4H-SiC (P63mc), Ti on Si's site next to interstitial N, 4H polytype, charge +2, spin 1/2, on the quasi-cubic site of Si, about Cs symmetry, nucleus: Ti with 5 C at 1.96 to 2.79 Å, 1 N at 2.15 Å and 2 Si at 2.64 Å, part of the defect, 2.15 Å from the atom with the most spin; DD-PBE0 on HSE06 geometries (remark: not checked against measurements); quadrupole coupling eQVzz/h of ⁴⁷Ti: 58.3 MHz
a-In-Zn-O (cation ratio In:Zn = 1:1), O atom (bonded to 3 In; 3.46 Å from the defect) at an O vacancy holding two H (charge +2; as one H on metal and a hydroxyl; the missing O was bonded to 3 In and 1 Zn; nearest metals Zn at 1.8 Å, In at 2.2 Å, In at 2.3 Å, In at 2.8 Å and In at 3.0 Å); LAK on r²SCAN geometries (remark: such values missed their lab check; a learned potential made the glass); quadrupole coupling C_Q of ¹⁷O: 5.21 MHz
H interstitial in amorphous In-Si-O (In:Si = 14:1), 152-atom supercell, sample 1, E_F at the CBM, referenced to ½H₂; HSE06 (remark: a learned potential made the glass; not checked against measurements); formation energy at the most stable site (charge +1): -1.44 eV; formation energy at the most stable site (charge -1, counting only the hydride at -1): 0.99 eV; formation energy at the most stable site (charge -1, as a hydroxyl beside two trapped electrons): 1.24 eV
(110)Si/SiO₂ structure, Si atom (bonded to 1 H at 1.51 Å, 1 O at 1.68 Å and 2 Si at 2.32 to 2.35 Å; bonded to the added H; 0.3 Å into the Si from the interface) at interstitial H (charge -1; 1.1 Å into the amorphous SiO2 from the interface) in a stack; PBEsol ΔSCF on HSE06 geometries (remark: atoms' shifts narrowly missed their lab check; one small model of the interface; the frozen core made Si's shifts 12% too large in test molecules); core-level Si 2p binding-energy shift (relative to the same atom without the defect): -0.62 eV; initial-state part of the Si 2p shift (relative to the same atom without the defect): -0.75 eV; final-state (screening) part of the Si 2p shift (relative to the same atom without the defect): 0.13 eV
missing Si atom close to the HfSiO₄/Si(001) heterointerface, site coordinated to 4 Si in the Si layer, 4.6 Å below its upper (001) interface with HfSiO₄ (interface 1); TASK (remark: one site in one model; shallow levels aren't counted; a nearby site is lower; a lower state of another sort isn't counted); stable charge with the Fermi level at the VBM of Si: 0.00 e; stable charge with the Fermi level at the CBM of Si: -2 e
interstitial indium near the interface between amorphous Al₂O₃ and the underlying amorphous InGaZn₄O₇, 4.5 Å into the amorphous Al2O3 from interface 2, bonded to 6 O at charge +3, bonded to 1 Al + 1 O at charge +1; HISS (remark: one site in one model; the same calculation in HSE06 missed its lab check); effective correlation energy U (charge +2): -1.12 eV
Al(C₂H₅)(acac) adsorbate on the aluminum-terminated Ni₂Al₃ (101̄1) surface, acac: acetylacetonate; r²SCAN+rVV10//rev-vdW-DF2 (remark: the same calculation in rev-vdW-DF2 missed its lab check); formation energy (against Al(s), CH4(g), H2O(g) and H2(g)): 3.20 eV
tungsten disilicide (I4/mmm, no. 139), unsupported nanowire of diameter 2 nm with its axis along [110], made, 106 atoms per unit cell, composition W₃₆Si₇₀, T = 300 K, transport along the wire axis; RPBE on rescaled r²SCAN geometries (remark: not checked against measurements); ballistic conductance (Fermi level shifted by -0.2 eV): 7.88 G₀; ballistic conductance (Fermi level shifted by -0.1 eV): 7.33 G₀; ballistic conductance (Fermi level shifted by +0.1 eV): 11.4 G₀; ballistic conductance (Fermi level shifted by +0.2 eV): 11.5 G₀
surface reaction CHCCHO(ads) + O(ads) → CHCCO(ads) + OH(ads) on Rh(100); harmonic transition-state theory on rev-vdW-DF2 (remark: this method missed its lab check on barriers); log10 of the forward rate constant in s⁻¹ (200 °C, per site at unit coverages): 2.1; log10 of the forward rate constant in s⁻¹ (300 °C, per site at unit coverages): 4.1; log10 of the forward rate constant in s⁻¹ (400 °C, per site at unit coverages): 5.6; log10 of the backward rate constant in s⁻¹ (300 °C, per site at unit coverages): 3.0
hydroxylated monoclinic HfO₂ (1̄11) facet with 2.3 terminal OH and 2.3 μ-OH groups per nm², Cl atom (in Cl4W; bonded to W) of the adsorbed product of the step O-H* + WCl5 → O-WCl4* + HCl, adsorption density 0.76 nm⁻²; r²SCAN on r²SCAN+rVV10 geometries (remark: the product may have lower forms); Bader charge of Cl (ground state): -0.53 e; Bader charge of Cl (with the core hole, counting its charge): 0.10 e; adsorbate's gain of Bader electrons with the core hole (which overstates the charge transfer): 0.30
Al₇BN₈ (Cm, no. 8), Na_{Al}, ordered alloy, Wyckoff position 4b coordinated by 4 N atoms at 1.90 Å on average, in the growth limit that minimizes the defect formation energy, with Na and Al chemical potentials of -0.03 and -2.23 eV referenced to the pure elements; r²SCAN with HSE06 band edges (remark: a lower state may be missing; the host itself is unstable; the chemical potentials are unsure; not converged with the cell's size; not checked against measurements); formation energy with Fermi level at valence band top (charge -2): 7.96 eV; formation energy with Fermi level in mid gap: 2.87 eV
Ti (P63/mmc), free-standing 1.16 nm thick (0001) film, 5 atomic layers; PBEsol on rescaled r²SCAN geometries (remark: not checked against measurements); excess energy over the bulk crystal (0 K): 0.393 eV/atom; excess energy per nominal surface area (0 K): 2.16 J/m²
wurtzite Al₀.₆₇Sc₀.₃₃N(0001) thin-film capacitor with its top and bottom Pt(111) electrodes shorted together, 8-cation-plane film, zigzag-chain ordered alloy, fcc Pt electrodes strained in-plane to match the film, sharp interfaces, single domain, Nb monolayer in place of the interfacial Pt plane of the top electrode, P directed away from the top interface; spin-polarized r²SCAN+rVV10 on geometries relaxed without spin (remark: the same calculation in HSE06 missed its lab check; an electrode reconstructed); electron barrier (interface that the polarization points away from): 0.83 eV; electron barrier (interface that the polarization points toward): 2.28 eV; hole barrier (interface that the polarization points away from): 2.57 eV; hole barrier (interface that the polarization points toward): 1.12 eV
diffusion of the interstitial B along the (103)[010] symmetric tilt grain boundary in C11b MoSi2; r2SCAN (remark: not checked against measurements); segregation energy from the same defect in bulk MoSi2 (negative if bound): -0.51 eV
heavily magnesium-doped AlAs (F-43m, 1.4×10²¹ dopant atoms/cm³ on 6.25% of the aluminum sites), neutral dopants in a periodic supercell, undoped r2SCAN lattice parameters, without SOC; LAK on r²SCAN geometries (remark: not checked against measurements); Fermi level below the valence band edge (undoped host with as many holes in rigid bands): 0.231 eV; density of states at the Fermi level (undoped host with as many holes in rigid bands): 8.9e+21 per eV per cm³
MgSiO₃ glass, one He atom; r²SCAN on r²SCAN+rVV10 geometries (remark: not checked against measurements; a learned potential made the glass); solution energy at the lowest site (from the free gas, negative if bound, median over 5 cells): 0.07 eV